Calculated properties

Compound & Symmetry & Method & Result \\
\hline
Br6 Ga1 In1 Mn1 & P312 & DFT-PBEsol & mass per unit volume 4.339 g/cm³; mean nearest-neighbour (NN) spacing 2.632 angstrom; lattice parameter a 6.699 angstrom; lattice constant c 7.079 angstrom; average of the 2 shortest interatomic distances from the Br site 2.593 angstrom \\
Au1 In3 Pt2 Y3 & P-62m & DFT-PBEsol & mass per unit volume 10.35 g/cm³; mean nearest-neighbour (NN) spacing 2.874 angstrom; lattice parameter a 7.716 angstrom; lattice constant c 3.730 angstrom; average of the 11 shortest interatomic distances from the Y site 3.152 angstrom \\
C$_{16}$H$_{8}$O$_{3}$ & P2$_{1}$2$_{1}$2$_{1}$ & r2SCAN+D3(BJ) & mass per unit volume 1.545 g/cm³; mean nearest-neighbour (NN) spacing 1.196 angstrom; lattice parameter a 3.832 angstrom; b 5.866 angstrom; lattice constant c 47.46 angstrom; average of the 2 shortest interatomic distances from the O site 1.366 angstrom \\
TiPt & R-3m & DFT-r2SCAN & mass per unit volume 12.77 g/cm³; mean nearest-neighbour (NN) spacing 2.744 angstrom; lattice parameter a 2.895 angstrom; lattice constant c 13.05 angstrom; smallest separation between any platinum atom and another atom 2.744 angstrom \\